Computed values

formula & space group & theory & remark & result \\
\hline
ZrHfS3Te & P3m1 & rVV10 & - & average volume per atom 25.2 Å³ per atom \\
FeZn2Cu & P4/mmm & PBEsol+DMFT & - & calculated energy band gap 0.00 eV \\
NbGeSe & P4/nmm & rVV10 & doubtful: the cells may differ in a second way, such as a distortion that only some of them made, so their differences needn't come from the stated change & density of states N(E) averaged over approximately E$_F$ ± 0.4 eV 0.552 states/eV per atom; highest Gamma-point phonon wavenumber of the calculated cell 279.5 cm⁻¹ \\
TiZn2Ge & P4/mmm & r2SCAN & - & heat of formation -0.31 eV atom⁻¹ \\